| crystal | symmetry | case | functional | remark | ratio to the bulk's conductivity (at the same constant relaxation time) |
|---|---|---|---|---|---|
| RuAl | Pm-3m | free-standing 1.12 nm thick (111) film, 13 atomic layers, both faces Al-terminated, 300 K, current along [1-21] | r2SCAN meta-GGA | not checked against measurements | 0.219 |